Calculated properties

- vacuum-separated Hf0.5Zr0.5O2 (101) slab containing 8 cation planes and constructed from the non-centrosymmetric orthorhombic structure (space group Pca2_1), c-axis polarization, alternating hafnium and zirconium planes, uptake of 1 H2O per face, negative face gaining 1 H⁺ from the positive face, both per 37 Å² cell: r2SCAN+rVV10 (remark: not checked against measurements) ⟨dM–O⟩ for μ_3-O at the negative polar surface 2.13 angstrom, average net Bader charge of O with 3 cation neighbors at the P− surface -1.32 e, d_avg(OH–cation) for 1-coordinate OH at the negative polar surface 2.02 angstrom, mean q_Bader of OH bound to 1 cation (P− surface) -0.67 e, mean metal–OH distance for OH bonded to 2 metal atoms at the negative polar face 2.18 angstrom, mean Bader charge on OH bonded to 2 cations at the negative polar face -0.70 e
- vacuum-separated ZrO2 (011) slab containing 16 cation planes and constructed from the non-centrosymmetric orthorhombic structure (space group Pca2_1), uncapped clean surfaces, c-axis polar, sides named for the polarization inherited from the bulk on cutting: r2SCAN+rVV10 (remark: not checked against measurements; the film left that phase as it relaxed, and what it became depends on the search) mean cation–O bond length for 3-coordinate O on the positively polarized surface 2.16 angstrom, mean Bader charge qB of μ_3-O at the surface on the positive side of the polarization -1.32 e
- isolated ZnO(0001) slab of 4 cation planes built from the P6_3mc wurtzite phase, 2×2 cell, with 1 × (O²⁻ added on the positive face and O²⁻ taken off on the negative face) per 36 Å² cell: r2SCAN+rVV10 (remark: not checked against measurements) mean cation–O bond length for 3-coordinate O on the positively polarized surface 1.98 angstrom, mean Bader charge qB of μ_3-O at the surface on the positive side of the polarization -1.18 e, mean cation–O bond length for 4-coordinate O on the positively polarized surface 1.99 angstrom, mean Bader charge qB of μ_4-O at the surface on the positive side of the polarization -1.26 e
- m-HfO2 (111) slab in vacuum (P21/c, 5 cation layers), with 4 adsorbed H2O per face in a 49 Å² surface unit cell: r2SCAN+rVV10 (remark: not checked against measurements) average bond length of 3-fold coordinated surface O 2.10 angstrom, average net atomic charge (Bader) of surface oxygen with 3 cation neighbors -1.31 e, average bond length of 4-fold coordinated surface O 2.17 angstrom, average net atomic charge (Bader) of surface oxygen with 4 cation neighbors -1.34 e, avg. M–OH bond length (surface OH, bound to 1 cation) 2.11 angstrom, average net charge from Bader analysis of surface OH coordinated to 1 metal center -0.69 e
- free-standing (10-11) film of 6 cation layers cut from hexagonal (P-3m1) La2O3, Miller indices referred to a 3.9 × 3.9 × 6.1 Å cell, clean surface: r2SCAN+rVV10 (remark: not checked against measurements) average bond length of 3-fold coordinated surface O 2.33 angstrom, average net atomic charge (Bader) of surface oxygen with 3 cation neighbors -1.35 e, average bond length of 4-fold coordinated surface O 2.42 angstrom, average net atomic charge (Bader) of surface oxygen with 4 cation neighbors -1.34 e
- a free-standing (0001) film of 7 cation layers cut from wurtzite (P63mc) AlN, 2×2 cell, with 3 × (OH⁻ added on the positive face and H⁺ added on the negative face) per 33 Å² cell: r2SCAN+rVV10 (remark: not checked against measurements) mean cation–O bond length for 3-coordinate O on the positively polarized surface 1.90 angstrom, mean Bader charge qB of μ_3-O at the surface on the positive side of the polarization -1.69 e
- a free-standing (010) film of 10 cation layers cut from β (C2/m) Ga2O3, indexed on a 12.2 × 3.0 × 5.8 Å cell, with 3 × (O replaced by NH) on each face per 69 Å² cell: r2SCAN+rVV10 (remark: not checked against measurements) average bond length of 3-fold coordinated surface O 1.94 angstrom, average net atomic charge (Bader) of surface oxygen with 3 cation neighbors -1.27 e
- self-supporting (001)-cut sheet of tetragonal anatase (I41/amd) TiO2 made up of 6 layers of cations, 2×2 cell, with 1 × (O replaced by 2 F) on each face per 57 Å² cell: r2SCAN+rVV10 (remark: not checked against measurements) average bond length of 3-fold coordinated surface O 1.95 angstrom, average net atomic charge (Bader) of surface oxygen with 3 cation neighbors -1.19 e